Calculated properties

PET-MAD-S 1.6 (machine-learned potential) gives LiCu3 (space group I4/mmm) a formation energy of -0.02 eV per atom.
r²SCAN predicts that an isolated sheet of ordered W0.5Mo0.5Te2 (space group Pmma) (1 layer) (remark: doubtful: it includes the strain energy of another functional's geometry) has a formation energy of -0.20 eV per atom.
LDA predicts that ordered Pt2Ge0.5Si0.5 (space group C2/m) (remark: doubtful: it includes the strain energy of another functional's geometry) has a formation energy of -0.57 eV per atom.
LDA gives YGe2SbTe5 (space group P3m1) (remark: doubtful: it includes the strain energy of another functional's geometry) a formation energy of -0.41 eV per atom.